Calculated properties

When the N recoil in Si3N4 (β-Si3N4 structure, on a threefold axis, bonded to 3 Si, 182-atom cell at 0 K, kicked along [-0.81 1 -0.19 -0.42], 18° from pointing at a bonded neighbour, on a line that passes 0.6 Å from the Si atom 1.6 Å ahead, one trajectory after a recoil of 32.6 eV) is calculated with r2SCAN molecular dynamics, the PKA displacement magnitude Δr(t = 291.49 fs) is 3.00 Å.
When the Si recoil in Si (space group #227) (bonded to 4 Si, 144-atom cell at 0 K, kicked about 3° off [110], 37° from pointing at a bonded neighbour, on a line that passes 0.2 Å from the Si atom 3.8 Å ahead, one trajectory after a recoil of 14.3 eV) is calculated with r2SCAN molecular dynamics, the PKA displacement magnitude Δr(t = 38.33 fs) is 2.50 Å, the PKA displacement magnitude Δr(t = 57.59 fs) is 3.14 Å and the PKA displacement magnitude Δr(t = 85.37 fs) is 3.59 Å.
We ran r2SCAN molecular dynamics on the O recoil in HfO2 (monoclinic baddeleyite structure, axes a < b < c, β = 99°, bonded to 4 Hf, 192-atom cell at 0 K, kicked about 3° off [-100], 43° from pointing at a bonded neighbour, on a line that passes 1.2 Å from the O atom 2.2 Å ahead, one trajectory after a recoil of 20.6 eV) (remark: may be off, as a trajectory didn't conserve energy well) and found that its PKA displacement magnitude Δr(t = 2.88 fs) is 0.45 Å, its PKA displacement magnitude Δr(t = 3.62 fs) is 0.56 Å, its PKA displacement magnitude Δr(t = 5.99 fs) is 0.89 Å, its PKA displacement magnitude Δr(t = 8.77 fs) is 1.21 Å, its PKA displacement magnitude Δr(t = 13.15 fs) is 1.60 Å and its PKA displacement magnitude Δr(t = 19.08 fs) is 2.04 Å.
When the Ge recoil in SiGe (space group #216) (bonded to 4 Si, 144-atom cell at 0 K, kicked along [0.32 -0.48 1], 26° from pointing at a bonded neighbour, on a line that passes 1.1 Å from the Si atom 2.2 Å ahead, one trajectory after a recoil of 17.2 eV) is calculated with r2SCAN molecular dynamics, the PKA displacement magnitude Δr(t = 668.33 fs) is 0.15 Å and the PKA displacement magnitude Δr(t = 996.23 fs) is 0.26 Å.
We ran r2SCAN molecular dynamics on the Al recoil in AlN (space group #186) (wurtzite structure, bonded to 4 N, 192-atom cell at 0 K, kicked along [0.91 -0.22 -0.69 -1], 48° from pointing at a bonded neighbour, on a line that passes 0.9 Å from the N atom 4.3 Å ahead, one trajectory after a recoil of 42.8 eV) and found that its PKA displacement magnitude Δr(t = 3.22 fs) is 0.56 Å, its PKA displacement magnitude Δr(t = 5.17 fs) is 0.88 Å, its PKA displacement magnitude Δr(t = 7.2 fs) is 1.20 Å, its PKA displacement magnitude Δr(t = 10.81 fs) is 1.73 Å, its PKA displacement magnitude Δr(t = 16.38 fs) is 2.46 Å and its PKA displacement magnitude Δr(t = 23.72 fs) is 3.25 Å.
When a recoiling O atom in Al2O3 (corundum structure, bonded to 4 Al, 190-atom cell at 0 K, kicked about 3° off [-1010], 48° from pointing at a bonded neighbour, on a line that passes 0.1 Å from the O atom 2.5 Å ahead, one trajectory after a recoil of 22.6 eV) is calculated with r2SCAN molecular dynamics, the PKA displacement magnitude Δr(t = 2.73 fs) is 0.44 Å, the PKA displacement magnitude Δr(t = 4.1 fs) is 0.65 Å, the PKA displacement magnitude Δr(t = 5.51 fs) is 0.85 Å, the PKA displacement magnitude Δr(t = 8.67 fs) is 1.21 Å, the PKA displacement magnitude Δr(t = 12.81 fs) is 1.52 Å and the PKA displacement magnitude Δr(t = 19.51 fs) is 1.82 Å.